RbSnCl3 [R-3], neutral Sn_{Cl}, 30-atom supercell by PBEsol -> net spin moment of the cell 1 μB, largest spin moment on one atom 0.312 μB